Calculated properties

| formula | space group | system | method | remark | result |
|---|---|---|---|---|---|
| monoclinic HfO₂ | - | S_O–Hᵢ complex, oxygen site having 3 hafnium neighbours, mean distance 2.08 Å, excess of spin-up over spin-down worth 1 μB at charge +2 and 0 μB at charge +1 | DD-r2SCAN + one-dimensional multiphonon theory with HSE06 coupling | it has rearranged away from the named sites; one charge is never the lowest (negative U); the host also self-traps holes; such values missed their lab check badly, and real capture can be far faster | hole-capture cross section of the +1 charge state at room temperature, direct multiphonon process 4.9e-19 cm² |
| wurtzite GaN | P6₃mc | Cd_Ga–Cd_Ga complex, total magnetic moment 1 μB for q = -1 and 0 μB for q = -2 | HISS + one-dimensional multiphonon theory with HSE06 coupling | the pair isn't bound at some charges; from an extrapolated curve; other routes probably dominate; such values missed their lab check badly, and real capture can be far faster | hole-capture cross section of the -2 charge state at room temperature, direct multiphonon process 1.4e-19 cm² |
| diamond cubic Si | Fd-3m | C on Si's site next to interstitial F, net spin 1 μB at charge 0 and 0 μB at charge -1, in a metastable form at charge -1 | HISS + one-dimensional multiphonon theory with HSE06 coupling | one charge is never the lowest (negative U); one charge would lose its carrier to a band; such values missed their lab check badly, and real capture can be far faster | direct NMP electron capture cross section, 300 K, charge state 0 3.1e-17 cm² |
| Ga1 In1 O4 Zn1 | P2/m | N_O–Zn_Ga complex, cations ordered, O site, first shell of 2 Ga + 2 Zn with mean distance 1.99 Å, m_tot = 2 μB at q = +2 and 1 μB at q = +1, metastable (not lowest-energy) state at q = +2 | HISS + one-dimensional multiphonon theory with HSE06 coupling | one charge is never the lowest (negative U); other routes probably dominate; such values missed their lab check badly, and real capture can be far faster | direct NMP electron capture cross section, 300 K, charge state +2 3.6e-16 cm²; hole-capture cross section of the +1 charge state at room temperature, direct multiphonon process 1e-19 cm² |
| 4H-SiC | P6₃mc | Si_C–Hᵢ complex, at a hexagonal (h) C lattice site, total spin moment 1 μB in the 0 charge state and 0 μB in the -1 charge state, a metastable rather than ground state in the -1 charge state | HISS + one-dimensional multiphonon theory with HSE06 coupling | one charge is never the lowest (negative U); other routes probably dominate; such values missed their lab check badly, and real capture can be far faster | hole-capture cross section of the -1 charge state at room temperature, direct multiphonon process 1e-17 cm² |
| beta-Ga2O3 | C2/m | S on O's site next to a vacancy of O, on the O site with 3 Ga neighbours at a mean 1.91 Å and the O site with 3 Ga neighbours at a mean 1.87 Å, net spin 1 μB at charge +1 and 0 μB at charge 0, in a metastable form at charge +1 | DD-r2SCAN + one-dimensional multiphonon theory with HSE06 coupling | one charge is never the lowest (negative U); other routes probably dominate; such values missed their lab check badly, and real capture can be far faster | direct NMP electron capture cross section, 300 K, charge state +1 7e-17 cm² |
| anatase (TiO₂) | - | Bi_Ti defect, total magnetic moment 1 μB for q = 0 and 0 μB for q = -1 | HISS + one-dimensional multiphonon theory with HSE06 coupling | one charge is never the lowest (negative U); the host also self-traps holes; other routes probably dominate; such values missed their lab check badly, and real capture can be far faster | hole-capture cross section of the -1 charge state at room temperature, direct multiphonon process 1.4e-24 cm² |